PBE predicts that AlInN<sub>2</sub> in P3m1 (remark: doubtful: the cell and its end members may not have kept one structure) has an energy of mixing ΔE<sub>mix</sub> (reference states: AlN and InN, both in space group P63mc) of 118.5 meV atom⁻¹.
RPBE predicts that AlIn<sub>3</sub>N<sub>4</sub> in P3m1 (remark: doubtful: the cell and its end members may not have kept one structure) has an energy of mixing ΔE<sub>mix</sub> (reference states: AlN and InN, both in space group P63mc) of 94.34 meV atom⁻¹.